Simulation summary

1. amorphous HfO2 with 6.7 OH/nm², dimethylbis(methylcyclopentadienyl)hafnium adsorbed on a full inhibitor layer of butanethiol (bound by BuSH + OH* → C4H9S* + H2O; 3.3 per nm²), 1.19 nm² cell: transition-state theory on HSE06-D3(BJ)//r²SCAN+rVV10 (remark: not checked against measurements; one patch of a glass that a learned potential made; with estimated vibrations) activation energy of non-dissociative desorption at 250 °C (Arrhenius) 0.73 eV, 150 °C rate constant for desorption as the intact molecule, as log10(k/s⁻¹) 9.6, 250 °C rate constant for desorption as the intact molecule, as log10(k/s⁻¹) 11.3, 350 °C rate constant for desorption as the intact molecule, as log10(k/s⁻¹) 12.4
2. NiAl(110) surface carrying 17.3 adsorbed chlorine atoms per nm², with no adsorbates beforehand, removal of one surface atom as Ni(g), 0.92 nm² cell: rev-vdW-DF2//r²SCAN+rVV10 (remark: not checked against measurements; a rebuilt layer, which a real surface needn't reach; an upper bound; r2SCAN+rVV10's magnetism here may be an artefact) removal energy at the easiest site found, with any ligands taken from the surface 4.82 eV
3. WCl4* → WCl3* + Cl* on W(110): harmonic transition-state theory on optB88-vdW//rev-vdW-DF2 (remark: the same calculation in rev-vdW-DF2 missed its lab check on barriers; further bonds break past the saddle) base-10 logarithm of the forward reaction rate constant in s⁻¹ at 200 °C 12.5, base-10 logarithm of the forward reaction rate constant in s⁻¹ at 300 °C 12.5, base-10 logarithm of the forward reaction rate constant in s⁻¹ at 400 °C 12.6, log10 of the site-normalized backward rate constant in s⁻¹ at unit coverages, 300 °C 7.9
4. OH-terminated a-MoO3 (4.1 OH/nm²) as a model for molybdenum native oxide, tris(acetylacetonato)ruthenium adsorbed, 1.46 nm² cell, gas at 10 Pa: transition-state theory on HSE06-D3(BJ)//r²SCAN+rVV10 (remark: not checked against measurements; an electron probably moves on adsorption; one patch of a glass that a learned potential made; the adsorbed molecule is an ion) log10(θ) at adsorption-desorption equilibrium for the intact molecule, 250 °C, reactions ignored 0.0
5. HCl adsorbed on a freestanding MoS2 monolayer with one S vacancy per 16 top-layer S sites, coverage 0.72 per nm², intact: RPBE-D3//r²SCAN+rVV10 (remark: not checked against measurements) adsorption energy (negative if bound) -0.30 eV
6. Si (silicon), substitutional rhodium atom (RhSi), charge +1: HSE06 (partly with r²SCAN force constants) + T-matrix (remark: not checked against measurements; from a small supercell, whose images affect the defect strongly) resonance frequency for phonon scattering 2.5 THz
7. SiO2 (silicon dioxide), PKA on the O sublattice, α-quartz structure, bonded to 2 Si, 180-atom cell at 0 K, kicked along [0.45 0.55 -1 -0.62], 48° from pointing at a bonded neighbour, on a line that passes 0.6 Å from the O atom 4.5 Å ahead, one trajectory after a recoil of 22.6 eV: HSE06 on r²SCAN geometries (remark: not checked against measurements) stored defect energy after relaxation 7.85 eV
8. amorphous InGaZnO4 generated with a cooling rate of 270 K/ps, O atom (bonded to 2 In and 1 Ga; 1.74 Å from the defect) at interstitial H (charge -1; as a hydroxyl; nearest metals In at 2.5 Å, In at 2.5 Å, In at 2.8 Å, Zn at 2.8 Å and In at 3.0 Å): r²SCAN (remark: such values missed their lab check; a learned potential made the glass; metals trap two of the electrons, and in HSE06 such forms are almost never as stable as charge +1) ¹⁷O quadrupole coupling constant (C_Q) -2.68 MHz, asymmetry parameter η of the electric field gradient tensor 0.86
9. unsupported (001) thin film of β-phase (C2/m) Ga2O3 with a thickness of 8 cation layers, indexed on a 12.2 × 3.0 × 5.8 Å cell, bare: r²SCAN+rVV10 (remark: not checked against measurements) effective co-ordination number of cation layer 1, counting inwards from each face and averaging the two 4.1, effective co-ordination number of cation layer 2, counting inwards from each face and averaging the two 4.9, effective co-ordination number of cation layer 3, counting inwards from each face and averaging the two 4.9, effective co-ordination number of cation layer 4, counting inwards from each face and averaging the two 4.9
10. GaN (gallium(III) nitride), fluorine interstitial defect (F_i), net spin 1 μB at charge 0 and 0 μB at charge -1: HSE06 (remark: one charge is never the lowest (negative U)) trap level E_t − E_v (0/-1) 0.68 eV, trap depth E_c − E_t (0/-1) 2.53 eV
11. bare Cu(111), reaction C5H4N* + H2O → pyridine + OH* at a full inhibitor layer of pyridine (bound by pyridine → C5H4N* + ½ H2; 4.7 per nm²), 1.48 nm² cell, gas at 10 Pa: transition-state theory on optB88-vdW//r²SCAN+rVV10 (remark: r2SCAN+rVV10 missed its lab check on layers' densities and losses; a higher saddle may lie on the way) E_a(from adsorbed state, 250 °C) in the Arrhenius rate law 0.87 eV, log10 of the rate constant from the adsorbed state in s⁻¹ at 250 °C 2.8, base-10 logarithm of the reverse rate coefficient in s⁻¹ at 250 °C 1.9, log10 of the reaction probability at 250 °C -10.0
12. gas-phase reaction GeMe3(NHEt) → GeMe3(NH2) + C2H4: r²SCAN-D4//PBE0-D3(BJ) (remark: not checked against measurements) ΔH‡_298K for a single step 255.9 kJ/mol